DFT results

When a 6-atom Sb cluster on the bare, p(2×2)-reconstructed Ge(100) surface with buckled dimers (unreacted on the surface) is calculated with HSE06+D3(BJ)//r²SCAN+rVV10 (remark: the same calculation in r2SCAN+rVV10 missed its lab check; may include a change of the surface itself), the energy of the heaped or upright form less the flat-lying form is 0.24 eV.

When a cluster of 2 W atoms on the bare monoclinic WO$_{3}$(001) surface (unreacted on the surface) is calculated with rev-vdW-DF2 (remark: the same calculation in r2SCAN+rVV10 missed its lab check; an atom lies within the surface; may include a change of the surface itself; rests on an intact structure that is metastable against reacting with the surface), the energy of the heaped or upright form less the flat-lying form is 0.06 eV.

We ran DFT (PBEsol) on an adsorbed Au5 cluster on the basal plane of monolayer 1T-SnS$_{2}$ (unreacted on the surface) (remark: the same calculation in r2SCAN+rVV10 missed its lab check; the flat form isn't level) and found that its energy of the heaped or upright form less the flat-lying form is -0.41 eV.

When a 4-atom Co cluster on bare CoSi2(111), ending in a Si-Co-Si trilayer (unreacted on the surface) is calculated with RPBE (remark: the same calculation in r2SCAN+rVV10 missed its lab check; the flat form isn't level), the energy of the heaped or upright form less the flat-lying form is 3.87 eV.

When a 6-atom Sb cluster on hydroxylated monoclinic HfO2(-111), with 2.3 terminal OH and 2.3 bridging OH per nm² (unreacted with the surface) is calculated with r²SCAN+rVV10 (remark: this method missed its lab check), the energy of the heaped or upright form less the flat-lying form is -1.60 eV.

We ran r²SCAN+rVV10 on Re6 cluster on defective freestanding 1L-MoS$_{2}$, with 1 of every 16 top-face S atoms missing (unreacted on the surface) (remark: this method missed its lab check; the flat form isn't level) and found that its energy of the heaped or upright form less the flat-lying form is -1.69 eV.

When an adsorbed Fe6 cluster on the basal plane of monolayer 1T-HfS$_{2}$ (unreacted on the surface) is calculated with DFT (PBEsol) (remark: the same calculation in r2SCAN+rVV10 missed its lab check; rests on an intact structure that is metastable against reacting with the surface; its magnetic state differs between methods; the flat form isn't level), the energy of the heaped or upright form less the flat-lying form is -0.13 eV.

We ran DFT (PBEsol) on Re_5 cluster adsorbed on Ti(0001) (unreacted on the surface) (remark: the same calculation in r2SCAN+rVV10 missed its lab check; the program warned about an electronic state; the slab's magnetism may be an artefact) and found that its energy of the heaped or upright form less the flat-lying form is 1.93 eV.

We ran DFT (PBEsol) on Mg_n (n = 4) on bare rutile-phase TiO$_{2}$(110) (unreacted on the surface) (remark: the same calculation in r2SCAN+rVV10 missed its lab check; depends on the slab's thickness) and found that its energy of the heaped or upright form less the flat-lying form is 0.83 eV.

When a cluster of 6 Bi atoms on a MoTe$_{2}$ monolayer (unreacted on the surface) is calculated with HSE06+D3(BJ)//r²SCAN+rVV10 (remark: the same calculation in r2SCAN+rVV10 missed its lab check; the flat form isn't level), the energy of the heaped or upright form less the flat-lying form is -1.70 eV.

We ran DFT (PBEsol) on an adsorbed Re2 cluster on the basal plane of monolayer 1T-PtSe$_{2}$ (unreacted on the surface) (remark: the same calculation in r2SCAN+rVV10 missed its lab check; rests on an intact structure that is metastable against reacting with the surface) and found that its energy of the heaped or upright form less the flat-lying form is -0.12 eV.

We ran HSE06+D3(BJ)//r²SCAN+rVV10 on the Pt cluster of 6 atoms on β-Si$_{3}$N$_{4}$(10$\bar{1}$0) carrying 4.5 NH$_{2}$/nm² and 4.5 NH/nm² (unreacted on the surface) (remark: the same calculation in r2SCAN+rVV10 missed its lab check; an atom lies within the surface; a lower flat form between the capping groups may have been missed; rests on an intact structure that is metastable against reacting with the surface; the flat form isn't level) and found that its energy of the heaped or upright form less the flat-lying form is 0.31 eV.

We ran DFT (PBEsol) on an adsorbed tantalum cluster of 4 atoms on clean ZrN(100) (unreacted on the surface) (remark: the same calculation in r2SCAN+rVV10 missed its lab check; the program warned about an electronic state) and found that its energy of the heaped or upright form less the flat-lying form is 3.21 eV.

We ran HSE06+D3(BJ)//r²SCAN+rVV10 on a 6-atom Nb cluster on hydroxylated α-Al$_{2}$O$_{3}$(0001), with 15.3 bridging OH per nm² (unreacted on the surface) (remark: the same calculation in r2SCAN+rVV10 missed its lab check; may include a change of the surface itself; rests on an intact structure that is metastable against reacting with the surface; the flat form isn't level) and found that its energy of the heaped or upright form less the flat-lying form is -2.26 eV.

We ran rev-vdW-DF2 on a cluster of 2 Au atoms on a MoSe$_{2}$ monolayer (unreacted on the surface) (remark: the same calculation in r2SCAN+rVV10 missed its lab check) and found that its energy of the heaped or upright form less the flat-lying form is -0.30 eV.

When an adsorbed zinc cluster of 6 atoms on clean MgO(100) (unreacted on the surface) is calculated with HSE06+D3(BJ)//r²SCAN+rVV10 (remark: the same calculation in r2SCAN+rVV10 missed its lab check; a larger cell may hold a lower, longer shape; the flat form isn't level), the energy of the heaped or upright form less the flat-lying form is 0.09 eV.

When Zn_3 cluster adsorbed on Cu(111) (unreacted on the surface) is calculated with DFT (PBEsol) (remark: the same calculation in r2SCAN+rVV10 missed its lab check; the heaped form may be barely stable, or a saddle), the energy of the heaped or upright form less the flat-lying form is 1.17 eV.

When a 5-atom Mg cluster on Ag(111) (unreacted with the surface) is calculated with DFT (PBEsol) (remark: the same calculation in r2SCAN+rVV10 missed its lab check), the energy of the heaped or upright form less the flat-lying form is 0.44 eV.

When a 6-atom Sn cluster on Si(100)-(2×1), with one H on each dimer atom (unreacted with the surface) is calculated with DFT (PBEsol) (remark: the same calculation in r2SCAN+rVV10 missed its lab check), the energy of the heaped or upright form less the flat-lying form is -1.97 eV.

When a 3-atom Sb cluster on TiN(111) terminated by a complete F layer at the positions of the next N layer (unreacted on the surface) is calculated with RPBE (remark: the same calculation in r2SCAN+rVV10 missed its lab check; an idealized termination), the energy of the heaped or upright form less the flat-lying form is 0.00 eV.

We ran r²SCAN+rVV10 on a 4-atom Ta cluster on α-cristobalite SiO2(101) with 2.4 OSiMe3 and 2.4 OH per nm² (unreacted with the surface) (remark: this method missed its lab check; may include a change of the surface itself; an atom lies within the surface; the two forms lie at unlike depths, so it's no preference of shape; rests on an intact structure that is metastable against reacting with the surface; the flat form isn't level) and found that its energy of the heaped or upright form less the flat-lying form is -0.27 eV.

We ran r²SCAN+rVV10 on a 5-atom Bi cluster on monolayer WS2 (unreacted with the surface) (remark: this method missed its lab check) and found that its energy of the heaped or upright form less the flat-lying form is -1.03 eV.

We ran DFT (PBEsol) on a 2-atom Rh cluster on θ-TaN(0001) with a full layer of NH in the sites of the next N (unreacted on the surface) (remark: the same calculation in r2SCAN+rVV10 missed its lab check; a much lower form counts as reacted only by a slightly stretched bond; rests on an intact structure that is metastable against reacting with the surface; an idealized termination; the flat form isn't level) and found that its energy of the heaped or upright form less the flat-lying form is 0.46 eV.

When a 3-atom Nb cluster on bare AlN(10-10) (unreacted with the surface) is calculated with rev-vdW-DF2 (remark: the same calculation in r2SCAN+rVV10 missed its lab check; the flat form isn't level), the energy of the heaped or upright form less the flat-lying form is 1.48 eV.